Computed values

Cu–Nb pair (neutral atoms, isolated), lowest electronic state found, classical scattering by the repulsive part of the potential, by centre-of-mass energy by scalar-relativistic CCSD(T) (remark: not checked against measurements; less sure, as one determinant describes the pair poorly) → elastic momentum-transfer cross section Qm at 100 eV 3.85 Å², elastic momentum-transfer cross section Qm at 300 eV 2.43 Å², elastic momentum-transfer cross section Qm at 1000 eV 1.38 Å², elastic momentum-transfer cross section Qm at 3000 eV 0.742 Å²
Y–Cd pair (neutral atoms, isolated), lowest electronic state found, classical scattering by the repulsive part of the potential, by centre-of-mass energy by scalar-relativistic Hartree-Fock (remark: not checked against measurements) → elastic momentum-transfer cross section Qm at 100 eV 5.13 Å², elastic momentum-transfer cross section Qm at 300 eV 3.18 Å², elastic momentum-transfer cross section Qm at 1000 eV 1.81 Å², elastic momentum-transfer cross section Qm at 3000 eV 0.957 Å²
an isolated pair of neutral Ti and Y atoms, lowest electronic state found, classical scattering by the repulsive part of the potential, by centre-of-mass energy by scalar-relativistic ωB97M-V (remark: not checked against measurements) → elastic momentum-transfer cross section Qm at 100 eV 4.02 Å², elastic momentum-transfer cross section Qm at 300 eV 2.47 Å², elastic momentum-transfer cross section Qm at 1000 eV 1.30 Å², elastic momentum-transfer cross section Qm at 3000 eV 0.637 Å²
K–V pair (neutral atoms, isolated), lowest electronic state found, classical scattering by the repulsive part of the potential, by centre-of-mass energy by scalar-relativistic PBE0 (remark: not checked against measurements) → elastic momentum-transfer cross section Qm at 100 eV 3.34 Å², elastic momentum-transfer cross section Qm at 300 eV 1.91 Å², elastic momentum-transfer cross section Qm at 1000 eV 0.955 Å², elastic momentum-transfer cross section Qm at 3000 eV 0.440 Å²
Cd–Au pair (neutral atoms, isolated), lowest electronic state found, classical scattering by the repulsive part of the potential, by centre-of-mass energy by scalar-relativistic LDA (remark: not checked against measurements) → elastic momentum-transfer cross section Qm at 100 eV 5.66 Å², elastic momentum-transfer cross section Qm at 300 eV 3.71 Å², elastic momentum-transfer cross section Qm at 1000 eV 2.14 Å², elastic momentum-transfer cross section Qm at 3000 eV 1.21 Å²
an isolated pair of neutral Be and Br atoms, lowest electronic state found, classical scattering by the repulsive part of the potential, by centre-of-mass energy by scalar-relativistic ωB97M-V (remark: not checked against measurements) → elastic momentum-transfer cross section Qm at 100 eV 2.19 Å², elastic momentum-transfer cross section Qm at 300 eV 1.11 Å², elastic momentum-transfer cross section Qm at 1000 eV 0.476 Å², elastic momentum-transfer cross section Qm at 3000 eV 0.181 Å²
K–Hg pair (neutral atoms, isolated), lowest electronic state found, classical scattering by the repulsive part of the potential, by centre-of-mass energy by scalar-relativistic CCSD(T) (remark: not checked against measurements) → elastic momentum-transfer cross section Qm at 100 eV 4.70 Å², elastic momentum-transfer cross section Qm at 300 eV 2.85 Å², elastic momentum-transfer cross section Qm at 1000 eV 1.55 Å²
He–Lu pair (neutral atoms, isolated), lowest electronic state found, classical scattering by the repulsive part of the potential, by centre-of-mass energy by scalar-relativistic r2SCAN (remark: not checked against measurements) → elastic momentum-transfer cross section Qm at 100 eV 1.72 Å², elastic momentum-transfer cross section Qm at 300 eV 0.880 Å², elastic momentum-transfer cross section Qm at 1000 eV 0.377 Å², elastic momentum-transfer cross section Qm at 3000 eV 0.153 Å²
He–Rb pair (neutral atoms, isolated), lowest electronic state found, classical scattering by the repulsive part of the potential, by centre-of-mass energy by scalar-relativistic r2SCAN (remark: not checked against measurements) → elastic momentum-transfer cross section Qm at 100 eV 1.69 Å², elastic momentum-transfer cross section Qm at 300 eV 0.792 Å², elastic momentum-transfer cross section Qm at 1000 eV 0.288 Å², elastic momentum-transfer cross section Qm at 3000 eV 0.0998 Å²
O–Ta pair (neutral atoms, isolated), lowest electronic state found, classical scattering by the repulsive part of the potential, by centre-of-mass energy by scalar-relativistic CCSD(T) (remark: not checked against measurements) → elastic momentum-transfer cross section Qm at 100 eV 2.70 Å², elastic momentum-transfer cross section Qm at 300 eV 1.71 Å², elastic momentum-transfer cross section Qm at 1000 eV 0.907 Å², elastic momentum-transfer cross section Qm at 3000 eV 0.441 Å²
an isolated pair of neutral Kr and Sn atoms, lowest electronic state found, classical scattering by the repulsive part of the potential, by centre-of-mass energy by scalar-relativistic r2SCAN (remark: not checked against measurements) → elastic momentum-transfer cross section Qm at 100 eV 5.24 Å², elastic momentum-transfer cross section Qm at 300 eV 3.21 Å², elastic momentum-transfer cross section Qm at 1000 eV 1.79 Å², elastic momentum-transfer cross section Qm at 3000 eV 0.931 Å²
Kr–Re pair (neutral atoms, isolated), lowest electronic state found, classical scattering by the repulsive part of the potential, by centre-of-mass energy by scalar-relativistic LDA (remark: not checked against measurements) → elastic momentum-transfer cross section Qm at 100 eV 4.97 Å², elastic momentum-transfer cross section Qm at 300 eV 3.20 Å², elastic momentum-transfer cross section Qm at 1000 eV 1.81 Å², elastic momentum-transfer cross section Qm at 3000 eV 1.00 Å²